DFT results

RPBE predicts that C substituting for Si at the (011) twin boundary in C54 TiSi2 (one solute atom per 1.13 nm², with a the shortest axis and c the longest) (remark: not checked against measurements) has a minimum segregation energy over all sites, relative to a substitutional site in bulk TiSi2 (negative if bound) of -0.60 eV.